With HSE06, we obtain for Cs<sub>2</sub>AuCuTe<sub>2</sub> [C2/m] a mean bond length at the Te site for 2-fold coordination of 2.542 angstrom.